Computed values

Compound & Symmetry & Case & Method & Remark & Result & expt. \\
\hline
CaNi$_{2}$P$_{2}$ & Fmmm & on the lattice of SmNi2P2 & PBEsol & - & calculated energy gap 0.00 eV & - \\
Ca$_{2}$Nb$_{2}$O$_{7}$ & Cmc2$_{1}$ & constrained to the Sr$_{2}$Nb$_{2}$O$_{7}$ lattice & HSE06 & - & calculated energy gap 4.41 eV & unstrained Ca2Nb2O7 (phase not stated): band gap = 4.3 eV (powder) \\
C15 TaV2 & Fd-3m & - & r2SCAN & - & E$_{form}$ -0.12 eV per atom & - \\
In3AlAsSb3 & P3m1 & on the lattice of Ga3AlAsSb3 & r2SCAN & without LO-TO splitting & top zone-centre optical mode 369 cm^-1 & - \\
P$_{2}$Ru$_{2}$Y & I4/mmm & +1.12% [100]/[001] shear strain & PBEsol & - & lowest zone-centre optic mode frequency (negative when imaginary) 114.6 cm^-1 & - \\
AsB$_{2}$P & P-4m2 & - & LDA & - & volume per atom 12.2 Å3/atom & - \\
MgSe & P4$_{2}$/mnm & external pressure of 3 GPa & PBEsol & - & volume per atom 25.4 Å3/atom & - \\
TiNbMo4 & F-43m & - & PBEsol & - & lowest zone-centre optic mode frequency (negative when imaginary) 147.7 cm^-1 & - \\
BiCl$_{3}$FRb & Cm & - & PBEsol & - & Hill-averaged shear modulus G$_{H}$ 9.84 GPa; polycrystalline Young's modulus (Hill) 24.46 GPa; Poisson's ratio ν$_{H}$ in the Hill approximation 0.243; longitudinal acoustic velocity (polycrystalline average) 2.713 km s⁻¹; transverse sound velocity v$_{t}$ of the polycrystalline aggregate 1.581 km s⁻¹ & - \\
In$_{7}$N$_{3}$Sb$_{4}$ & R3 & external pressure of 4 GPa & HSE06 & - & volume per atom 23.2 Å3/atom & - \\
Br$_{2}$O$_{2}$Sr$_{2}$Zn & C2/m & - & HSE06 & - & calculated energy gap 5.09 eV & - \\
Y2CBr2 & R-3m & +1.2% shear strain between [11-20] and [0001] & HSE06+D3 & - & calculated energy gap 1.63 eV & - \\
CsI$_{2}$Na & P4/nmm & - & MS0 & - & conduction-band effective mass 0.36 m0 & - \\
AsIn$_{4}$NP$_{2}$ & P-4m2 & - & r2SCAN & - & volume per atom 23.4 Å3/atom & - \\
La$_{4}$PdPtSi$_{6}$ & C2 & - & PBEsol & - & volume per atom 21.1 Å3/atom & - \\
CdS$_{2}$Zn & Pmc2$_{1}$ & - & r2SCAN & - & volume per atom 22.3 Å3/atom & - \\